DFT results

Formula  Case  Functional  Remark  ΔE$_{a}$,app (covered − clean), with gas-phase reference states [eV]
reaction Ru(Me-amd)2(CO)2* + H* → Ru(Me-amd)(CO)2* + HMe-amd* on Ru(0001) precovered with 5.0 H per nm²  1.59 nm² cell, HMe-amd: N,N'-dimethylacetamidine, Me-amd: N,N'-dimethylacetamidinate  rev-vdW-DF2  this method missed its lab check on clean surfaces' barriers; the saddle has no imaginary mode on a rigid slab; the search may have missed a lower arrangement of the layer; the clean surface's value is doubtful; the barrier may be too low, as DFT didn't follow the whole path; DFT didn't follow the whole path; the clean surface's cell may differ in width  0.00
reaction Mo((CH3)3CN)2(N(CH3)2)2* + O* → Mo((CH3)3CN)2(CH3NCH2)(N(CH3)2)* + OH* on Mo(110) precovered with 9.1 O per nm²  slab cell with a surface area of 1.75 nm²  r2SCAN+rVV10//rev-vdW-DF2  the same calculation in rev-vdW-DF2 missed its lab check on clean surfaces' barriers; the clean surface's cell may differ in width  2.16